Q: What does MS-PBEl give for Hf1 N4 Nb1 Ta2 (space group P3m1, no. 156)?
A: The density of states within about 0.4 eV of the Fermi level is 0.225 states/eV per atom.

Q: What does LDA give for a neutral boron interstitial (B_{i}) in Ni6 S2 Si1 (space group I4mm, no. 107) (36-atom cell)?
A: The density of states within about 0.4 eV of the Fermi level is 0.578 states/eV per atom.

Task: estimate the GFN1-xTB (tight binding) result for Ge substituting for Ti in Ti3Se4 (space group P63/m) (1 in 12).
Answer: density of states within about 0.4 eV of the Fermi level 2.667 states/eV per atom

Task: estimate the r²SCAN+SOC result for substitutional zirconium on the gold site (Zr_{Au}) in auricupride (AuCu3) (1 in 8).
Answer: density of states within about 0.4 eV of the Fermi level 0.335 states/eV per atom

Q: What does r2SCAN give for a neutral germanium vacancy (V_{Ge}) (site 1 of 5) in Ge7 Sn1 (space group C2/m, no. 12) (32-atom cell)?
A: The density of states within about 0.4 eV of the Fermi level is 0.169 states/eV per atom.

Q: What does HSE06 give for MgLaRu2Ge2 (space group P4mm)?
A: The density of states within about 0.4 eV of the Fermi level is 0.308 states/eV per atom.

Q: What does r2SCAN give for Au substituting for Mg (8-fold site) in Mg5Zn3 (space group P63/mcm) (1 in 20)?
A: The density of states within about 0.4 eV of the Fermi level is 0.308 states/eV per atom.

Q: What does r2SCAN give for substitutional iridium on the rhodium site (Ir_{Rh}) in Rh1 Zn7 (space group Fm-3m, no. 225) (1 in 4)?
A: The density of states within about 0.4 eV of the Fermi level is 0.330 states/eV per atom.

Task: estimate the MS-B86bl result for Cd1 Pd3 Pt1 Zn1 (space group I4/mmm, no. 139).
Answer: density of states within about 0.4 eV of the Fermi level 0.735 states/eV per atom

Task: estimate the LDA result for W substituting for Al in MnAl (space group Pm-3m) (25% W).
Answer: density of states within about 0.4 eV of the Fermi level 0.933 states/eV per atom, spin polarisation near the Fermi level -61.46 %, net spin moment of the cell 4.822 μB and largest spin moment on one atom 1.220 μB

Task: estimate the r2SCAN result for a neutral nitrogen interstitial (N_{i}) in niobium disilicide (NbSi2) (space group P3112, no. 151) (27-atom cell).
Answer: density of states within about 0.4 eV of the Fermi level 0.277 states/eV per atom

Task: estimate the r²SCAN+rVV10 result for Ni substituting for Mg in AlB2-type MgB2 (space group P6/mmm) (1 in 8).
Answer: density of states within about 0.4 eV of the Fermi level 0.219 states/eV per atom

Q: What does r²SCAN-L give for a neutral scandium vacancy (V_{Sc}) in Br6 Mg1 Sc2 (space group C2/m, no. 12) (27-atom cell)?
A: The density of states within about 0.4 eV of the Fermi level is 0.462 states/eV per atom.

Q: What does SCAN give for Mg2 Pt9 Sn1 (space group P4/mmm, no. 123)?
A: The density of states within about 0.4 eV of the Fermi level is 0.597 states/eV per atom.

Task: estimate the r2SCAN result for a neutral Ba vacancy in BaZrIr (space group P4/nmm) (24-atom cell).
Answer: density of states within about 0.4 eV of the Fermi level 0.850 states/eV per atom

Task: estimate the PBEsol result for Au3 Ba1 Mg2 (space group P4/mmm, no. 123).
Answer: density of states within about 0.4 eV of the Fermi level 0.427 states/eV per atom

Task: estimate the PBEsol result for Cu1 In4 Mg1 (space group I4/mcm, no. 140).
Answer: density of states within about 0.4 eV of the Fermi level 0.322 states/eV per atom

Q: What does rSCAN give for a neutral antimony vacancy (V_{Sb}) in C2 Sb1 Sc4 Sn1 (space group P-6m2, no. 187) (32-atom cell)?
A: The density of states within about 0.4 eV of the Fermi level is 0.351 states/eV per atom.

Q: What does SG4 give for a neutral iridium-on-indium antisite defect (Ir_{In}) in In1 Ir7 (space group Fm-3m, no. 225) (32-atom cell)?
A: The density of states within about 0.4 eV of the Fermi level is 0.857 states/eV per atom.

Task: estimate the r²SCAN+SOC result for La1 Pd1 Si1 (space group P63/mmc, no. 194).
Answer: density of states within about 0.4 eV of the Fermi level 0.721 states/eV per atom

Q: What does HSE06 give for substitutional aluminum on the silicon site (Al_{Si}) in S4 Sc5 Si1 (space group I4/m, no. 87) (1 in 4)?
A: The density of states within about 0.4 eV of the Fermi level is 0.329 states/eV per atom.

Task: estimate the WC result for Nb1 Zn3 Zr4 (space group P4/mmm, no. 123).
Answer: density of states within about 0.4 eV of the Fermi level 0.863 states/eV per atom

Task: estimate the PBEsol result for a neutral hydrogen interstitial (H_{i}) in N4 Nb1 Ta2 Zr1 (space group P-6m2, no. 187) (32-atom cell).
Answer: density of states within about 0.4 eV of the Fermi level 0.242 states/eV per atom

Q: What does mBEEF give for substitutional germanium on the arsenic site (Ge_{As}) in As2 Ba1 Pt2 (space group I4/mmm, no. 139) (1 in 10)?
A: The density of states within about 0.4 eV of the Fermi level is 0.436 states/eV per atom.

Task: estimate the r2SCAN result for substitutional magnesium on the cobalt site (Mg_{Co}) in cubic Laves phase NbCo2 (1 in 16).
Answer: density of states within about 0.4 eV of the Fermi level 1.372 states/eV per atom

Q: What does PBEsol give for Cu5 Pd6 Ta1 (space group Cmmm, no. 65)?
A: The density of states within about 0.4 eV of the Fermi level is 0.364 states/eV per atom, the shear modulus (Hill average) is 67.53 GPa, the Young's modulus (Hill average) is 181.5 GPa, the Poisson's ratio (Hill average) is 0.344, the longitudinal speed of sound in a polycrystal is 4.931 km/s and the transverse speed of sound in a polycrystal is 2.404 km/s.

Task: estimate the HSE03 result for a neutral niobium vacancy (V_{Nb}) (site 4 of 5) in Mo1 Nb11 (space group C2/m, no. 12) (36-atom cell).
Answer: density of states within about 0.4 eV of the Fermi level 1.149 states/eV per atom

Q: What does LDA give for substitutional palladium on the silicon site (Pd_{Si}) in Hf3 Si2 (space group P4/mbm, no. 127) (6.25% Pd)?
A: The density of states within about 0.4 eV of the Fermi level is 0.701 states/eV per atom.

Q: What does BEEF-vdW give for substitutional cobalt on the copper site (Co_{Cu}) (next to 4 Cu, 2 Ge and 6 Zn) in Cu6 Ge1 Zn5 (space group P2/m, no. 10) (1 in 12) (remark: doubtful: the cells may differ in a second way, such as a distortion that only some of them made, so their differences needn't come from the stated change)?
A: The density of states within about 0.4 eV of the Fermi level is 0.303 states/eV per atom.

Task: estimate the HSE06 result for Ga substituting for Cu in Au3Cu (space group Pm-3m) (12.5% Ga).
Answer: density of states within about 0.4 eV of the Fermi level 0.252 states/eV per atom

Task: estimate the r²SCAN+D3(BJ)-ATM result for a neutral Cu interstitial in ZrCuGa (space group P-6m2) (36-atom cell).
Answer: density of states within about 0.4 eV of the Fermi level 0.396 states/eV per atom

Q: What does r²SCAN+SOC give for a neutral Au vacancy (11-fold site) in Au7Ag2In2 (space group C2/m) (33-atom cell)?
A: The density of states within about 0.4 eV of the Fermi level is 0.305 states/eV per atom.